{"compound": "Ga2Te5", "space_group": "I4/m", "method": "r2SCAN", "electronic permittivity by r2SCAN": 13.08}
{"compound": "Cs2Te", "space_group": "Pnma, orthorhombic", "method": "r2SCAN", "net magnetic moment [μB per atom]": 0.0}
{"compound": "post-perovskite CaRhO3", "method": "r2SCAN", "formation energy [eV per atom]": -1.9}
{"compound": "LuGa(BO3)2", "space_group": "R-3, rhombohedral", "method": "r²SCAN+rVV10", "net magnetic moment [μB per atom]": 0.0}
{"compound": "Hf2Co2Zn", "space_group": "P4/mbm, tetragonal", "system": "(210) facet", "method": "r2SCAN", "work function [eV]": 3.7}
{"compound": "CaMo2O7", "space_group": "P21", "method": "HSE06", "calculated band gap [eV]": 5.3}
{"compound": "FeV2O6", "space_group": "P-1, triclinic", "method": "r²SCAN+U", "bulk modulus [GPa]": 92}
{"compound": "K2Mg3SnP4", "space_group": "C222, orthorhombic", "method": "HSE06", "formation energy [eV per atom]": -0.6}
{"compound": "NaTlS3", "space_group": "Cmc2_1, orthorhombic", "method": "r²SCAN+rVV10", "hole mass in the lightest direction [mₑ]": 0.77, "hole mass in the heaviest direction [mₑ]": 2.56, "distance from the holes' edge to the other spin's [eV]": 0.00, "holes' distance to the next band at their edge [eV]": 0.33}
{"compound": "CdAl4As4S", "space_group": "Pmn2_1, orthorhombic", "method": "HSE06", "formation energy [eV per atom]": -0.7}
{"compound": "ternary skutterudite Co2Ge3Se3", "method": "r2SCAN", "shear modulus [GPa]": 80, "Young's modulus [GPa]": 191}
{"compound": "ScCu5Ga7", "space_group": "Imm2", "system": "(001) surface", "method": "the study of adsorption in HSE06 (starting from r²SCAN's structures)", "adsorption energy of S by HSE06 [eV]": -1.572}
{"compound": "Hf7Zn6", "space_group": "I4/mmm, tetragonal", "method": "r2SCAN", "bulk modulus [GPa]": 123}
{"compound": "Hf5O2", "space_group": "C2/c", "system": "(20-1) surface", "method": "r²SCAN+rVV10", "work function [eV]": 4.3}
{"compound": "Y2GaSi", "space_group": "P2_1/m, monoclinic", "system": "(10-1) facet", "method": "r²SCAN+rVV10", "work function [eV]": 2.6}
{"compound": "ordered CuAlSe1.5S0.5", "space_group": "C2, monoclinic", "system": "Ni_{Al}", "method": "the study of a defect (r²SCAN, against HSE06's band edges)", "defect's formation energy in mid-gap, under the growth that favours it [eV]": 0.11}
{"compound": "VNiB", "space_group": "Pnma, orthorhombic", "system": "(210) facet, ISPIN = 1", "method": "r2SCAN", "work function [eV]": 4.9}
{"compound": "Y2Ge3O9", "space_group": "P6_3/mcm, hexagonal", "method": "HSE06", "formation energy [eV per atom]": -2.4}
{"compound": "InF3", "space_group": "R-3c, rhombohedral", "system": "ISPIN = 1", "method": "r²SCAN+rVV10", "density [g/cm³]": 5.10, "cohesive energy [eV/atom]": 4.16, "experiment": "InF3 (R-3c): cohesive energy = 4.31 eV per atom (heats of formation); InF3 (hexagonal, R-3c): density = 4.39 g/cm³ (298 K)"}
{"compound": "W2N3", "space_group": "Cm, monoclinic", "system": "Al_{i}", "method": "r2SCAN", "binding energy of one added Al atom [eV]": 1.15, "voltage for one added Al atom [V]": 0.38, "volume that one added Al atom takes up [Å³]": 5.5, "change of the cell's net moment with one Al atom added [μB]": 2.59}
{"compound": "β-V2N", "space_group": "P-31m", "system": "(21-31) surface", "method": "r2SCAN", "surface energy [J/m²]": 2.9}
{"compound": "BaSeO3", "space_group": "P2_1/m, monoclinic", "method": "the study of doping limits (r²SCAN, against HSE06's band edges)", "p-type doping limit above the valence-band top [eV]": 0.59, "n-type doping limit below the conduction-band bottom [eV]": 0.93}
{"compound": "Ta8Ir", "space_group": "I4/mmm, tetragonal", "method": "r2SCAN", "bulk modulus [GPa]": 222}
{"compound": "Ra2Ru3O8", "space_group": "C2/m, monoclinic", "method": "r2SCAN", "net magnetic moment [μB per atom]": 0.0}
{"compound": "Sc3Se", "space_group": "Cmcm, orthorhombic", "system": "(010) facet", "method": "the study of adsorption in BEEF-vdW (on RPBE's structures)", "spread of the adsorption energy of O over BEEF-vdW's ensemble [eV]": 0.45}
{"compound": "LuCoB4", "space_group": "Pbam, orthorhombic", "method": "r2SCAN", "density [g/cm³]": 8.51, "energy above competing phases [meV/atom]": -57, "cohesive energy [eV/atom]": 6.27, "states at Fermi level [per eV per atom]": 0.29}
{"compound": "Ni2PtB", "space_group": "Pnma", "system": "(010) surface", "method": "r2SCAN", "adsorption energy of whole H2O in r2SCAN [eV]": -0.81}
{"compound": "Y3Pt2Ga9", "space_group": "Immm, orthorhombic", "system": "(011) facet", "method": "r2SCAN", "surface energy [J/m²]": 1.1}
{"compound": "Tc3Co", "space_group": "P63/mmc", "method": "r2SCAN", "formation energy [eV per atom]": 0.0}
{"compound": "thenardite-type Cd2SiO4", "method": "G0W0 with the Bethe-Salpeter equation (from r²SCAN)", "energy of the lowest direct exciton by G0W0 and the Bethe-Salpeter equation [eV]": 3.61, "calculated binding energy of the exciton that the optical gap counts [eV]": 0.33}
{"compound": "gamma-Ba4Ta2O9", "space_group": "P6_3/m, hexagonal", "method": "r²SCAN+U, at the ground state's structure", "estimated depth of Ce³⁺'s 5d level below the conduction band [eV]": 0.85}
{"compound": "MgAg3In3", "space_group": "R3m", "method": "r2SCAN", "density [g/cm³]": 7.76, "energy above competing phases [meV/atom]": 47, "cohesive energy [eV/atom]": 2.57, "states at Fermi level [per eV per atom]": 0.28}